DFT results

Hf2TiSSe5 [P3m1] by HISS -> theoretical minimum vertical band gap 1.230 eV
NaLi2P [Fm-3m] by vdW-DF-cx -> elastic constant C44 31.83 GPa, Poisson's ratio from the Hill-averaged bulk and shear moduli 0.197, polycrystalline longitudinal sound velocity 6.487 km/s, aggregate shear-wave velocity VS 3.983 km/s, Debye temperature (elastic) 522.9 K
Al3InP2AsSb [P1] by PBEsol+D3 (remark: doubtful: it includes the strain energy of another functional's geometry) -> formation energy referenced to the I-4 phases of In4P2AsSb and Al4P2AsSb -0.453 meV per atom
Ca2SrSn2O7 [I4/mmm] by r²SCAN+D3(BJ) (remark: without LO-TO splitting) -> ω_max(Γ) 749 1/cm
wurtzite SiC, (11-20) biaxial strain, ε = -1.5% by DFT (PBEsol) -> E(ε) − E(0) 8.888 meV per atom, avg. in-plane stress (+ = tension) -8.575 GPa
Sc2Te [P63/mmc] by HSE06 hybrid DFT -> theoretical bandgap 0.0 eV
BaBS3 [P1] by AM05 (remark: doubtful: it includes the strain energy of another functional's geometry) -> formation energy -1.1 eV/atom
VMoN2 [Amm2] by DFT (PBEsol) (remark: without LO-TO splitting) -> ω_max(Γ) 683 1/cm
AgScSe2 [I-42d] by r2SCAN meta-GGA -> formation energy -1.1 eV/atom
In4AlN5 [I-4m2] by GFN1-xTB (tight binding) -> G_VRH 32.36 GPa, E_VRH 85.61 GPa, elastic constant C11 133.1 GPa, elastic constant C12 51.41 GPa, elastic constant C13 63.91 GPa, elastic constant C33 102.6 GPa
Cd3Zn4O7 [R3m] by r2SCAN meta-GGA -> theoretical bandgap 0.2 eV
Zn2SSe [R3m] by PBEsol on HSE06 bands+SOC -> mobility of holes parallel to the basal plane at room temperature 107.9 cm²/(V s), c-axis hole mobility at room temperature 26.56 cm²/(V s), μp (∥ strained plane, avg., 300 K) 107.9 cm²/(V s), mobility of holes along the normal to the strained plane at room temperature 26.56 cm²/(V s)